DFT results

PbSi₁₁ [Cm] / GFN1-xTB (tight binding) / ΘD (elastic): 401.7 K
In₄V₂O₇ [P3̄m1] / PBE / ΘD (elastic): 176.5 K